DFT results

[SevenNet-0 (machine-learned potential)] cubic ZrTaCl6 (Fm-3m): energy of formation = -1.17 eV per atom
[r2SCAN] NaLiSe2 (P63/mmc): energy of formation = -0.97 eV per atom
[PBEsol] AlB3N2As2 (Cm): energy of formation = -0.23 eV per atom
[PBE+U] hexagonal GdNiAl9 (P63/mmc): energy of formation = -0.25 eV per atom
[SevenNet-0 (machine-learned potential)] AgHg2N (P4/mmm): energy of formation = 0.88 eV per atom
[r2SCAN] tetragonal TiVO4 (I41md) (remark: doubtful: it includes the strain energy of another functional's geometry): energy of formation = -2.96 eV per atom
[r2SCAN] hexagonal Mg2LaTe3F (P-6m2) (remark: doubtful: it includes the strain energy of another functional's geometry): energy of formation = -1.88 eV per atom
[LAK] hexagonal HgGeN2 (P-6m2) (remark: doubtful: it includes the strain energy of another functional's geometry): energy of formation = 1.45 eV per atom